{"compound": "Sn2CuAg5", "space_group": "Pmm2", "system": "-0.75% [100] uniaxial strain", "method": "PW91", "DOS within ~0.2 eV of EF [states/eV per atom]": 0.276}
{"compound": "SnCdSeTe", "space_group": "R3m", "method": "rVV10", "DOS within ~0.2 eV of EF [states/eV per atom]": 0.147, "average band velocity magnitude at EF [10⁵ m/s]": 4.578}
{"compound": "NbSiC2", "space_group": "R3m", "method": "LDA (VWN)", "DOS within ~0.2 eV of EF [states/eV per atom]": 0.468, "average band velocity magnitude at EF [10⁵ m/s]": 3.366}
{"compound": "rhombohedral Sb", "space_group": "R-3m", "system": "+0.75% biaxial strain in the (0001) plane", "method": "GGA-PBEsol", "remark": "doubtful", "DOS within ~0.2 eV of EF [states/eV per atom]": 0.081}
{"compound": "NiAuAg2In2", "space_group": "P3m1", "method": "WC", "DOS within ~0.2 eV of EF [states/eV per atom]": 0.306}
{"compound": "GaMo6Sb", "space_group": "Pm-3", "method": "vdW-DF2", "DOS within ~0.2 eV of EF [states/eV per atom]": 0.524}
{"compound": "FeNi", "space_group": "Pm-3m", "method": "GGA-PBE", "DOS within ~0.2 eV of EF [states/eV per atom]": 1.570, "average band velocity magnitude at EF [10⁵ m/s]": 2.739, "spin polarization near EF [%]": -78.49, "max. atomic spin moment ms [μB]": 2.869, "expt.": "Fe0.5Ni0.5 (alloy, Fm-3m): ordered moment 2.6 μB (for Fe, neutron diffraction and magnetometry)"}
{"compound": "TaTiGe2Si2", "space_group": "F222", "system": "under +1.5% shear between [010] and [001]", "method": "GGA-PBE", "DOS within ~0.2 eV of EF [states/eV per atom]": 0.289, "total energy per atom referenced to zero strain [meV/atom]": 0.864, "shear stress τ [GPa]": 1.207}
{"compound": "FeNaO2", "space_group": "R-3m", "system": "+0.8% [0001] uniaxial strain", "method": "GGA-PBEsol", "DOS within ~0.2 eV of EF [states/eV per atom]": 0.806, "average band velocity magnitude at EF [10⁵ m/s]": 0.506, "spin polarization near EF [%]": -100, "max. atomic spin moment ms [μB]": 0.936, "expt.": "unstrained FeNaO2 (β, Pna21): ordered moment 4.2 μB (for Fe, 290 K)"}
{"compound": "VNiCa2O6", "space_group": "P4/mmm", "method": "GGA-PBEsol", "remark": "doubtful", "DOS within ~0.2 eV of EF [states/eV per atom]": 0.155}
{"compound": "LuYB4C4", "space_group": "P4/m", "method": "GGA-PBEsol", "DOS within ~0.2 eV of EF [states/eV per atom]": 0.163}
{"compound": "SiSeBr2", "space_group": "C2/m", "system": "constrained to the SiTeBr2 lattice", "method": "rVV10", "DOS within ~0.2 eV of EF [states/eV per atom]": 0.322}